DFT results

| Crystal | Symmetry | Method | Mean electron effective mass [m_e] |
|---|---|---|---|
| monoclinic Na$_{2}$EuIO$_{6}$ | P2$_{1}$/c, no. 14 | r2SCAN | 12.00 |
| triclinic Bi$_{11}$O$_{16}$(PO$_{4}$) | P1, no. 1 | r2SCAN | 6.10 |
| monoclinic NiAuF$_{6}$ | C2/c, no. 15 | r2SCAN+U | 2.10 |
| monoclinic K$_{2}$PbZrTe$_{4}$ | P2/m, no. 10 | r2SCAN+rVV10 | 0.56 |
| CsNdGeI6 | P312 | r2SCAN+rVV10 | 2.40 |
| triclinic Lu$_{2}$MgWO$_{6}$ | P1, no. 1 | r2SCAN+U | 11.00 |
| triclinic NbVF$_{6}$ | P-1, no. 2 | r2SCAN+U | 9.40 |
| Li2SnTeO6 | Pnn2 | r2SCAN | 0.46 |
| chopinite Mg3(PO4)2 | P21/c | r2SCAN | 0.48 |
| RaSrCaSeO6 | F-43m | r2SCAN | 0.53 |
| orthorhombic barium nickel fluoride | Cmc2$_{1}$, no. 36 | r2SCAN+U | 13.00 |
| orthorhombic Ca$_{3}$PbSe$_{4}$ | Cmmm, no. 65 | r2SCAN+rVV10 | 0.47 |
| tetragonal Rb$_{3}$PaS$_{8}$ | I-42m, no. 121 | r2SCAN+rVV10 | 12.00 |
| KNa2NbBr8 | P-1 | r2SCAN+rVV10 | 3.00 |
| orthorhombic Rb$_{2}$CoCrSe$_{4}$ | Fddd, no. 70 | r2SCAN+rVV10 | 3.90 |
| monoclinic LiSrYSe$_{3}$ | C2/m, no. 12 | r2SCAN+rVV10 | 0.41 |
| rhombohedral AgMnCl$_{3}$ | R-3, no. 148 | r2SCAN+U | 0.38 |
| monoclinic RbLaSiTe$_{4}$ | P2$_{1}$/m, no. 11 | r2SCAN+rVV10 | 0.56 |
| rhombohedral LaNd$_{3}$O$_{6}$ | R-3, no. 148 | r2SCAN | 0.50 |
| triclinic MgMn$_{5}$Cr(PO$_{4}$)$_{6}$ | P1, no. 1 | r2SCAN+U | 2.40 |
| KAuCl2 | R-3m | r2SCAN+rVV10 | 0.59 |
| tetragonal LiEuPS$_{4}$ | I4$_{1}$/acd, no. 142 | r2SCAN | 1.90 |
| orthorhombic Cs$_{2}$NaLuAs$_{2}$ | Ibam, no. 72 | r2SCAN+rVV10 | 0.49 |
| GeSi | Pmma | r2SCAN | 0.37 |
| monoclinic ZnTiAs$_{2}$O$_{6}$ | Pm, no. 6 | r2SCAN | 3.40 |
| monoclinic C$_{16}$H$_{14}$N$_{4}$S$_{2}$ | Pc, no. 7 | r2SCAN+rVV10 | 2.00 |
| orthorhombic calcium bismuth tantalate | - | r2SCAN | 0.88 |
| orthorhombic SnP$_{2}$N$_{4}$ | Cmm2, no. 35 | r2SCAN | 2.00 |
| Ag2CuHgCl6 | P1 | r2SCAN+rVV10 | 8.20 |
| KOsH2Cl8 | P-1 | r2SCAN+rVV10 | 42.00 |
| orthorhombic KSr$_{2}$GaO$_{4}$ | Cmcm, no. 63 | r2SCAN | 0.44 |
| NH4PbCl3 | R3 | r2SCAN | 0.57 |